With rev-vdW-DF2, we obtain for the (110) SnPd2Pt2 surface (C2/m) (10.2 Å film) a vacuum work function of 5.15 eV.
Calculations on GaAg2Sr2 (C2/c) with PET-MAD-S 1.6 (machine-learned potential) yield an enthalpy of formation of -0.35 eV atom⁻¹.
Calculations on the (100) surface of PtNi6Zn2 (C2/m) (15.1 Å film) with hybrid DFT (HSE06) (remark: doubtful) yield a vacuum work function of 4.14 eV.
Calculations on BiMg2PO6 (Cmcm) with SOGGA11 yield an enthalpy of formation of -1.99 eV atom⁻¹.
With DFT (PBEsol), we obtain for Al5Mg7Ba (Cm) an electronic density of states near the Fermi level (within about 0.4 eV) of 0.411 states/eV per atom.
Calculations on a Sc_{Hf} center in TaHfB4 (P6/mmm) (1 in 4) with DFT (PBEsol) yield a substitution energy of -0.47 eV.
With hybrid DFT (HSE06), we obtain for GaIn3P2Sb2 (Pm) an electronic density of states near the Fermi level (within about 0.4 eV) of 0.053 states/eV per atom.
Calculations on the (110) AuRbC2 surface (P4/mmm) (12.6 Å film) with DFT (PBEsol) yield an E_vac − E_VBM of 4.75 eV.
With DFT (r2SCAN), we obtain for V substituting for Cu in stannite Cu2ZnGeS4 (I-42m) (1 in 10) (remark: doubtful: the moment doesn't fit the electron count, so bands are partly filled on this k-mesh) a calculated widest band gap in the vicinity of the Fermi level of 0.499 eV and a calculated gap between the highest occupied and lowest unoccupied levels of 0.000 eV. As measured, undoped Cu2ZnGeS4 (stannite, I-42m) has a band gap of 2.25 eV (300 K, direct).
With EV93, we obtain for tin(II) oxide (Pca21) an electron effective mass m* of 0.52 mₑ.
With r2SCAN+D3(BJ), we obtain for an O_{i}^0 center in Al5InN5P (P3m1) (48-atom cell, from the pure elements) a ΔEf of -2.16 eV.
Calculations on the (11-20) CuIr4RuW2 surface (P3m1) (6.8 Å film) with hybrid DFT (HSE06) yield an electronic density of states near the Fermi level (within about 0.2 eV) of 0.633 states/eV per atom.
With DFT (r2SCAN), we obtain for Ni3PdPt2Fe2 (P4mm) a cell length a of 3.777 angstrom and a c of 7.199 angstrom.
With rMS-RPBEl, we obtain for a Cd_{Al} center in Al2RuMo5 (P-4m2) (1 in 8) an electronic density of states near the Fermi level (within about 0.4 eV) of 0.557 states/eV per atom.
With PET-MAD-S 1.6 (machine-learned potential), we obtain for the (110) Au2Zr surface (I4/mmm) (10.0 Å film) a γ_surf of 1.34 J/m2.
Calculations on the (001) Ta3Zr2C5 surface (I4/mmm) (11.3 Å film) with MACE-MPA-0 (machine-learned potential) yield a γ_surf of 1.84 J/m2.
Calculations on Au8NbTi (P4/m) with hybrid DFT (HSE06) yield a calculated bandgap energy of 0.00 eV.
Calculations on Pd4As (P-421c) with DFT (r2SCAN) yield an electronic density of states near the Fermi level (within about 0.2 eV) of 0.547 states/eV per atom.
With MACE-MPA-0 (machine-learned potential), we obtain for Al substituting for Sn in Ba3LaSn2O9 (P-3m1) (1 in 4) a substitution energy of -1.41 eV.
Calculations on Ti4CoIr3As4 (P-43m) with SevenNet-l3i5+D3(BJ) (machine-learned potential) yield a polycrystalline transverse sound velocity of 1.853 km/s and a θD^el of 244.4 K.
Calculations on Zn4Sr2Ba (Immm) with r2SCAN+SOC yield an electronic density of states near the Fermi level (within about 0.2 eV) of 0.818 states/eV per atom.
Calculations on Zr6AlGa2N3 (C2/m) with r2SCAN+D3(BJ) yield an enthalpy of formation of -1.24 eV atom⁻¹.
Calculations on the (100) CdPb2SSe2 surface (I4mm) (8.4 Å film) with WC yield a calculated lowest direct band-gap energy E_dir of 1.029 eV.
Calculations on Mo2TaW6Nb3 (Immm) with DFT (r2SCAN) yield an average distance from Ta to its 8 nearest neighbors of 2.779 angstrom.
Calculations on a Ba_{Rb} center in AuRbCsCl (R3m) (1 in 7) with DFT (r2SCAN) yield a cell length a of 4.828 angstrom, a c of 24.83 angstrom, an average distance from the impurity site to the 6 nearest atoms of 3.190 angstrom and a change in cell volume per atom of -0.876 %.
Calculations on a Re_{Ti} center in ramsdellite titanium(IV) oxide (Pnma) (1 in 8) with r2SCAN+rVV10 (remark: doubtful) yield a calculated widest band gap in the vicinity of the Fermi level of 1.609 eV. Measurements on undoped TiO2 (phase not stated) find a band gap of 3.2 eV (bulk).
With DFT (PBEsol), we obtain for In4B4P2Sb5As (Fmm2) an enthalpy of formation of 0.25 eV atom⁻¹.
With GFN1-xTB (tight binding), we obtain for a Sb_{Se} center (site 2 of 2) in niobium(IV) selenide (Cm) (1 in 24) (remark: doubtful: the cells may differ in a second way, such as a distortion that only some of them made, so their differences needn't come from the stated change) an electronic density of states near the Fermi level (within about 0.4 eV) of 1.127 states/eV per atom.
With DFT (PBEsol), we obtain for a Pt_{Pd} center in PdVNb6 (I4/mmm) (1 in 4) an electronic density of states near the Fermi level (within about 0.4 eV) of 1.000 states/eV per atom.
Calculations on an ultrathin sheet of In2BiSbTe6 with DFT (r2SCAN) (remark: doubtful) yield an E_vac − E_CBM of 4.66 eV.
With DFT (PBEsol), we obtain for Cu4Pt5Co (P4/mmm) a cell length a of 2.720 angstrom, a c of 17.84 angstrom, a density ρ of 16.20 g/cm3, an avg. NN distance rNN of 2.615 angstrom and a minimum interatomic distance of 2.597 angstrom.
Calculations on an Au_{Mo} center in molybdenum monoboride (C2/c) (1 in 14) with DFT (r2SCAN) yield an electronic density of states near the Fermi level (within about 0.4 eV) of 0.408 states/eV per atom.